DFT results

substitutional Cu on the In site near the amorphous Al₂O₃/bixbyite In₂O₃(001) interface, 3.7 Å into the bixbyite In2O3 from interface 1 by HISS (remark: one site in one model; shallow levels aren't counted) → stable charge with the Fermi level at the VBM of bixbyite In2O3 0.00 e, stable charge with the Fermi level at the CBM of bixbyite In2O3 -1 e